Simulation summary

GFN1-xTB (tight binding) run on ZrS2 in No. 14, (001) biaxial strain, ε_∥ = +2.4%, ε_⊥ = 0 (remark: doubtful) finished: electron band mass = 3.35 mₑ
LDA run on PtNi3Si4 in R3, +2.4% uniaxial strain along [0001] finished: average DOS within approximately ±0.2 eV of the Fermi level = 0.384 states/eV per atom